DFT results

r2SCAN predicts that a (110)-oriented Mo3Ti surface (Fm-3m, cubic) (11.0 Å film) has a work function of 4.51 eV.